Crystal; Space group; Case; Method; Result
epsilon-trinickel nitride; -; -; AM05; density of states within about 0.4 eV of the Fermi energy 0.722 states/eV per atom
Al1 Cu1 Pt2; P4/mmm; rhodium on the copper site, substituted fraction x = 1/8; r2SCAN; density of states within about 0.4 eV of the Fermi energy 0.329 states/eV per atom
Pb1 Se5 Sn4; C2/m; -; HSE03; theoretical HOMO-LUMO gap 0.000 eV
Mo1 S4 Ta1; Pc; 2D sheet, layer count 2; TASK; density of states within about 0.2 eV of the Fermi energy 0.422 states/eV per atom
In1 Mg5; Amm2; -; r2SCAN; ΔHf -0.05 eV per atom
B4 Sc1 Y1; P6/mmm; -; r2SCAN; density of states within about 0.4 eV of the Fermi energy 0.286 states/eV per atom
ordered Ge2.5Si2.5C; P1; neutral vacant germanium site (site 2 of 5), 48-atom simulation cell; GFN1-xTB (tight binding); density of states within about 0.4 eV of the Fermi energy 0.193 states/eV per atom
Ir2 Si2 Sr1; P4/nmm; -; PBEsol; min. optical phonon freq. at Γ (imag. as negative) 70.31 cm-1